Calculations on WMnAs (P4/nmm) with PBE yield a C<sub>33</sub> of 414.2 GPa, a C<sub>44</sub> of 50.91 GPa and a Poisson's ratio from the Hill-averaged bulk and shear moduli of 0.415.
Calculations on a (10-10) thin film of MnPdGe (about 10 Å thick, with hafnium in place of the outermost palladium) with r2SCAN yield a net magnetic moment μ of 1.1 μB/atom.
With PBE+rVV10L, we obtain for YScTa2O8 (P2) (remark: doubtful: it includes the strain energy of another functional's geometry) an E<sub>f</sub> of -3.3 eV/atom.
With MACE-MPA-0 (machine-learned potential), we obtain for monoclinic HfTa<sub>2</sub>Mo<sub>2</sub>C<sub>5</sub> (C2/m) a V/N of 11 Å³ per atom.
Calculations on hafnium on the zirconium site (HfZr) in trigonal ZrReSi (P31m) (1 out of 9) with r2SCAN yield a DOS near E<sub>F</sub> (about ±0.4 eV) of 0.246 states/eV per atom.
Calculations on the (100) surface of rutile GeO2 (P42/mnm) (13.3 Å film) with PBEsol yield a ⟨d<sub>NN</sub>⟩ of 1.864 angstrom, a z<sub>max</sub> − z<sub>min</sub> of the slab's atomic positions of 13.03 angstrom and a closest atom–atom distance of 1.823 angstrom.
With LDA, we obtain for the (11-20) surface of trigonal PtSeTe (P3m1) (d<sub>slab</sub> = 9.8 Å) a DOS near E<sub>F</sub> (about ±0.2 eV) of 0.414 states/eV per atom.
Calculations on the (001) surface of C11b niobium disilicide (d<sub>slab</sub> = 12.3 Å) with PBEsol yield a DOS near E<sub>F</sub> (about ±0.2 eV) of 0.359 states/eV per atom.
Calculations on hexagonal NiCu (P-6m2) with MEAM (force field) yield a V/N of 11 Å³ per atom.
Calculations on the (001) surface of B1 lithium chloride (d<sub>slab</sub> = 7.7 Å) with LAK yield a CBM depth below vacuum of 0.8 eV.
Calculations on the (001) surface of GeSiO4 (P21) (14.3 Å film) with MACE-MPA-0 (machine-learned potential) yield a surface formation energy of 1.4 J/m^2.
With PBE, we obtain for a neutral chlorine vacancy defect (VCl) in a sheet of cadmium(II) chloride (Cd-rich environment, 36 atoms per supercell) an energy of formation of 1.5 eV.
With PBEsol, we obtain for In2Al2P2SbAs (Pm) a mean nearest-neighbour (NN) distance of antimony for a coordination number of 4 of 2.659 angstrom.
With AM05, we obtain for the (110) surface of L10 FeNi (d<sub>slab</sub> = 7.0 Å) (remark: doubtful: it includes the strain energy of another functional's geometry) a surface formation energy of 3.1 J/m^2.
Calculations on Ca substituting for Sr in Sr (Fm-3m) (1 in 27) with PBEsol yield a lattice constant a of 5.914 angstrom, a ⟨d⟩ from the doped site to its 12 NNs of 4.138 angstrom and an atomic volume change ΔΩ/Ω<sub>0</sub> of -1.210 %.
Calculations on orthorhombic titanium orthosilicate (Cmmm) with PBEsol+U yield a V/N of 9 Å³ per atom.
With r2SCAN, we obtain for a neutral tin vacancy defect (VSn) (site 5 of 9) in monoclinic Sn<sub>9</sub>Si (Cm) (simulation box of 30 atoms) a DOS near E<sub>F</sub> (about ±0.4 eV) of 0.279 states/eV per atom.
With PBEsol, we obtain for trigonal TaNbC (P3m1) (remark: doubtful: it includes the strain energy of another functional's geometry) an E<sub>f</sub> of -0.6 eV/atom.
Calculations on β-platinum diiodide with PBEsol yield an E<sub>f</sub> of -0.3 eV/atom. In experiments on PtI2 (phase not stated), the formation enthalpy is -17.15 kJ/mol (298 K).
With LDA, we obtain for the (010) surface of orthorhombic W<sub>3</sub>Ge<sub>2</sub>Si<sub>4</sub> (Fmm2) (d<sub>slab</sub> = 13.8 Å) a DOS near E<sub>F</sub> (about ±0.2 eV) of 0.532 states/eV per atom.
With r2SCAN, we obtain for a neutral indium vacancy defect (VIn) (site 5 of 6) in triclinic In<sub>3</sub>As<sub>2</sub>Sb (P1) (24-atom host supercell, chemical potentials taken from the elemental phases) an energy of formation of 3.6 eV.
Calculations on trigonal Sc<sub>5</sub>InN<sub>6</sub> (P-3m1) with PBEsol yield a lattice constant a of 3.192 angstrom and a c-axis length of 15.53 angstrom.
Calculations on the (010) surface of monoclinic In<sub>3</sub>Sn (Cm) (d<sub>slab</sub> = 5.5 Å) with r2SCAN+D3(BJ)+SOC yield a WF of 4.2 eV.
Calculations on a (110) thin film of MnPtSb (about 11 Å thick, with copper in place of the outermost manganese) with PBE yield a DOS near E<sub>F</sub> (about ±0.2 eV) of 0.438 states/eV per atom, a spin polarisation in the vicinity of the Fermi level of 36.05 % and a maximum site-projected spin moment of 3.846 μ_B.